| Compound | Symmetry | System | lab value | Functional | Result |
|---|---|---|---|---|---|
| orthorhombic Ba4 Mn3 O10 | Cmce, no. 64 | - | - | r2SCAN | magnetic moment 0.00 μ_B/atom |
| La3RuTl | Pnma | - | - | r2SCAN | magnetic moment 0.00 μ_B/atom |
| monoclinic Fe1 Hf2 Si2 | C2/m, no. 12 | - | - | r2SCAN+rVV10 | B_0 157 GPa |
| (010)-oriented triclinic Ge1 Ni8 Si7 surface | P-1, no. 2 | no spin | - | r2SCAN | specific surface energy 1.83 J/m^2 |
| (0001)-oriented hexagonal Al1 Co3 U2 surface | P63/mmc, no. 194 | - | - | r2SCAN | r²SCAN adsorption energy of H -0.60 eV; r²SCAN adsorption energy of O -2.20 eV; r2SCAN adsorption energy of H relative to that of O 1.60 eV |
| monoclinic Ag2 In2 S3 Se1 | C2, no. 5 | - | - | r2SCAN | density 5.07 g/cm3; E_hull (compound itself excluded from the hull) 2 meV atom⁻¹; cohesive energy per atom 3.30 eV per atom |
| Zr7GeO16 | P1 | (101) surface | - | r2SCAN | specific surface energy 1.19 J/m^2 |
| orthorhombic Al1 C1 Nb3 | Cmcm, no. 63 | dilute-limit Co incorporation | - | r2SCAN | solution enthalpy ΔH_sol of cobalt 0.54 eV; dissolution energy of cobalt at saturation 1.32 eV; volume change per Co solute atom -3.6 Å3 |
| tetragonal Al1 Cu1 Se4 Zn2 | I-42m, no. 121 | - | - | r2SCAN | V/N 22.1 A^3/atom |
| rhombohedral Ba4 S5 Sn1 | R-3m, no. 166 | - | - | a learned potential, harmonic, on a structure that the potential relaxed and DFT didn't | minimum optical mode frequency at Γ from a machine-learning force field (MLFF, imaginary modes negative) -35 cm⁻¹; highest zone-centre mode wavenumber from an ML force field neglecting LO/TO splitting 263 cm⁻¹; lowest vibrational wavenumber among modes that double the unit cell (machine-learned force field, negative when imaginary) -68 cm⁻¹; most negative phonon frequency (MLIP, 0 if no imaginary modes) -68 cm⁻¹; MLIP maximum phonon frequency 273 cm⁻¹ |
| Gd6WO12 | R-3 | - | - | r2SCAN+rVV10 | density 8.26 g/cm3; E_hull (compound itself excluded from the hull) -22 meV atom⁻¹; cohesive energy per atom 7.17 eV per atom |
| tetragonal As1 N24 Nb32 | P4/mmm, no. 123 | no spin | - | r2SCAN | calculated band gap E_g 0.00 eV |
| delta-TaN | Fm-3m | - | density 15.6 g/cm³ (δ, fcc); TaN (hexagonal, P-62m): cohesive energy 7.8 eV per atom (atomization enthalpy at 298 K, thermochemical cycle) | r2SCAN | density 15.24 g/cm3; cohesive energy per atom 7.33 eV per atom; electronic DOS g(E_F) 0.365 per eV per atom |
| Cr5Si3 | I4/mcm | (211) surface | - | r2SCAN | work function φ 4.58 eV |
| HfSi | Cmcm | - | - | r2SCAN | surface energy weighted by Wulff facet area fractions 1.692 J/m^2; proportion of the equilibrium particle surface occupied by the dominant facet type 72 %; equilibrium crystal shape (ECS) flatness 1.03; elongation of the equilibrium crystal shape 1.14; sphericity (Wulff construction) 0.89; formation energy of a 5-nanometer particle -0.614 eV per atom |
| tetragonal Pb1 Tb2 Te1 | I41/amd, no. 141 | - | - | r2SCAN | ΔE_f -1.23 eV per atom |
| (010)-oriented orthorhombic Mg1 O5 Te2 surface | Pbcn, no. 60 | - | - | r2SCAN+rVV10 | depth of the valence band maximum below the vacuum level in semilocal DFT 6.04 eV; semilocal EA 3.35 eV |
| Sc2N | R-3m | (10-17) surface | - | PBEsol | specific surface energy 1.50 J/m^2 |
| orthorhombic As3 In5 Se3 | Pmm2, no. 25 | - | - | HSEsol | V/N 28.7 A^3/atom |
| orthorhombic Ag2 Bi2 La1 | Cmcm, no. 63 | - | - | r2SCAN | density 9.73 g/cm3; cohesive energy per atom 3.36 eV per atom; electronic DOS g(E_F) 0.27 per eV per atom |
| chalcopyrite silver aluminum selenide | - | - | density 5.07 g/cm³ (chalcopyrite, X-ray) | r2SCAN | density 4.94 g/cm3; E_hull (compound itself excluded from the hull) -49 meV atom⁻¹; cohesive energy per atom 3.62 eV per atom |
| (111)-oriented monoclinic Br6 Gd1 Li3 surface | C2, no. 5 | - | - | r2SCAN+rVV10 | specific surface energy 0.28 J/m^2 |
| trigonal cadmium diarsenide (CdAs2) | P-3m1, no. 164 | - | CdAs2 (tetragonal, I4122): density 5.88 g/cm³ | r2SCAN+rVV10 | density 6.73 g/cm3; E_hull (compound itself excluded from the hull) 209 meV atom⁻¹; cohesive energy per atom 2.41 eV per atom; electronic DOS g(E_F) 0.34 per eV per atom |
| (101)-oriented tetragonal Be1 Cu2 Sn1 Te4 surface | I-4, no. 82 | - | - | r2SCAN+rVV10 | specific surface energy 0.55 J/m^2 |
| tetragonal As1 Bi1 In2 | I-42d, no. 122 | - | - | r2SCAN | shear elastic modulus 22 GPa; modulus of elasticity 57 GPa |
| orthorhombic Ag1 Ba3 Sn3 | Imm2, no. 44 | - | - | r2SCAN+rVV10 | V/N 36.6 A^3/atom |
| tetragonal Cd1 Mg2 O4 Zn1 | I-42m, no. 121 | - | - | r2SCAN | density 4.71 g/cm3; E_hull (compound itself excluded from the hull) 99 meV atom⁻¹; cohesive energy per atom 4.28 eV per atom |
| orthorhombic N3 Ta1 Zn2 | Cmc21, no. 36 | - | - | the study of doping limits (r2SCAN+rVV10, against HSE06's band edges) | n-type pinning energy below the CBM 0.295 eV; p-type pinning energy relative to the VBM 1.22 eV |
| (111)-oriented orthorhombic B2 Hf1 Nb1 surface | Amm2, no. 38 | - | - | LDA | specific surface energy 3.20 J/m^2 |
| orthorhombic Al4 Ga1 Sb5 | Imm2, no. 44 | - | Al0.8Ga0.2Sb (alloy, F-43m): band gap 1.49 eV (300 K, cast ingot, p-type 8.6e17 to 2.8e18 cm-3, optical) | HSE06 | calculated min. direct gap 1.81 eV; calculated energy gap including spin-orbit interaction 1.35 eV |
| Zr4N3 | C2/m | - | - | r2SCAN | magnetic moment 0.00 μ_B/atom |
| triclinic Cd1 Ge15 S48 Si16 | P1, no. 1 | - | - | HSE06 | calculated band gap E_g 2.91 eV |